Calculations on trigonal In3AlAs2Sb2 in P3m1, No. 156 (at 2 GPa) with MACE-MPA-0+D3(BJ) (machine-learned potential) yield a lowest optical-branch frequency at the BZ center (negative for an imaginary mode) of 21.25 cm^-1.